First-principles data

According to r²SCAN, the H_i defect in Ni2RhSi6 (nickel rhodium silicide) (Immm, #71) has a binding energy of a single interstitial H atom of -1.58 eV, a relaxation volume Ω_rel of an interstitial hydrogen atom of 3.4 Å³ and a change in total magnetic moment of the cell on adding one H atom of 0.00 μB.
According to r²SCAN, Hf2W3C5 (hafnium tungsten carbide) (P6_3/mmc, #194) has an average volume per atom of 11.1 Å³ per atom.